Simulation summary

Task: estimate the r2SCAN meta-GGA result for clinopyroxene ZnSiO3 (space group C2/c) (at 300 K).
Answer: lattice thermal conductivity κL 3.2 W m⁻¹ K⁻¹, isotopically pure κph 3.2 W m⁻¹ K⁻¹, phonon thermal conductivity κph in grains of size 100 nm 2.8 W m⁻¹ K⁻¹, lattice component of thermal diffusivity 1.3 mm²/s, constant-volume heat capacity 2.52 MJ/(m³ K) and anharmonic linewidth/frequency (heat-capacity-weighted, %) 3.0

Q: What does r2SCAN meta-GGA give for HfTi3O8 (space group P-1)?
A: The mean Hf on-site force constant is 406 N/m, the mean Ti on-site force constant is 328 N/m and the mean O on-site force constant is 230 N/m.